DFT results

At the r²SCAN level, RhSnTm [P-62m] shows a formation energy per atom of -0.98 eV per atom.